At the r2SCAN level, delta-SrSiO$_{3}$ (T = 300 K) shows a lattice thermal conductivity (a) of 2.2 W/(m K), a lattice thermal conductivity (b) of 2.4 W/(m K) and a lattice thermal conductivity (c) of 2.3 W/(m K).

According to r²SCAN+U, Sr$_{2}$CoRuO$_{6}$ (space group #12) (T = 300 K) has a lattice thermal conductivity of 4.3 W/(m K), an isotopically pure lattice thermal conductivity of 4.3 W/(m K), a lattice thermal conductivity in 100 nm grains of 3.6 W/(m K), a lattice thermal diffusivity of 1.5 mm²/s, an isochoric heat capacity of 2.81 MJ/(m³ K) and a heat capacity weighted anharmonic linewidth percent of frequency of 2.7.

According to r²SCAN+rVV10, ZnInGaTe$_{4}$ (space group #82) (T = 300 K) has a lattice thermal conductivity of 4.3 W/(m K), an isotopically pure lattice thermal conductivity of 4.4 W/(m K), a lattice thermal conductivity in 100 nm grains of 2.5 W/(m K), a lattice thermal diffusivity of 3.4 mm²/s, an isochoric heat capacity of 1.27 MJ/(m³ K) and a heat capacity weighted anharmonic linewidth percent of frequency of 0.95.

At the r²SCAN+rVV10 level, AlGeSe (space group #166) (T = 600 K) shows a lattice thermal conductivity of 10 W/(m K), an isotopically pure lattice thermal conductivity of 11 W/(m K), a lattice thermal conductivity in 100 nm grains of 5.7 W/(m K), a lattice thermal diffusivity of 6.1 mm²/s, an isochoric heat capacity of 1.67 MJ/(m³ K) and a heat capacity weighted anharmonic linewidth percent of frequency of 1.4.

At the r2SCAN level, Bi$_{2}$MgSnO$_{6}$ (space group #146) (T = 300 K) shows a lattice thermal conductivity of 3.7 W/(m K), an isotopically pure lattice thermal conductivity of 3.7 W/(m K), a lattice thermal conductivity in 100 nm grains of 2.4 W/(m K), a lattice thermal diffusivity of 1.5 mm²/s, an isochoric heat capacity of 2.52 MJ/(m³ K) and a heat capacity weighted anharmonic linewidth percent of frequency of 4.1.

According to r2SCAN, KGeON (space group #29) (T = 600 K) has a lattice thermal conductivity of 2.2 W/(m K), an isotopically pure lattice thermal conductivity of 2.2 W/(m K), a lattice thermal conductivity in 100 nm grains of 1.8 W/(m K), a lattice thermal diffusivity of 0.87 mm²/s, an isochoric heat capacity of 2.51 MJ/(m³ K) and a heat capacity weighted anharmonic linewidth percent of frequency of 4.6.

At the r2SCAN level, BiRuS (space group #14) (T = 300 K) shows a lattice thermal conductivity (a) of 16 W/(m K), a lattice thermal conductivity (b) of 15 W/(m K) and a lattice thermal conductivity (c) of 16 W/(m K).

At the r2SCAN level, Tl$_{6}$TeO$_{6}$ (space group #148) (T = 300 K) shows a lattice thermal conductivity of 0.58 W/(m K), an isotopically pure lattice thermal conductivity of 0.58 W/(m K), a lattice thermal conductivity in 100 nm grains of 0.55 W/(m K), a lattice thermal diffusivity of 0.31 mm²/s, an isochoric heat capacity of 1.87 MJ/(m³ K) and a heat capacity weighted anharmonic linewidth percent of frequency of 6.7.

At the r²SCAN+rVV10 level, Bi2MnTe4 (space group R-3m) (at 300 K) shows a lattice thermal conductivity (a) of 1.8 W/(m K), a lattice thermal conductivity (b) of 1.8 W/(m K) and a lattice thermal conductivity (c) of 0.66 W/(m K).

At the r2SCAN level, LiSiBO$_{4}$ (space group #82) (T = 300 K) shows a lattice thermal conductivity (a) of 28 W/(m K), a lattice thermal conductivity (b) of 28 W/(m K) and a lattice thermal conductivity (c) of 27 W/(m K).

At the r2SCAN level, Ba$_{2}$ZnRhO$_{6}$ (space group #225) (T = 600 K) shows a lattice thermal conductivity of 2.2 W/(m K), an isotopically pure lattice thermal conductivity of 2.2 W/(m K), a lattice thermal conductivity in 100 nm grains of 1.9 W/(m K), a lattice thermal diffusivity of 0.72 mm²/s, an isochoric heat capacity of 3.01 MJ/(m³ K) and a heat capacity weighted anharmonic linewidth percent of frequency of 6.9.

According to r2SCAN, Ag2GaBS4 (space group I-4) (at 300 K) has a lattice thermal conductivity (a) of 1.0 W/(m K), a lattice thermal conductivity (b) of 1.0 W/(m K) and a lattice thermal conductivity (c) of 0.79 W/(m K).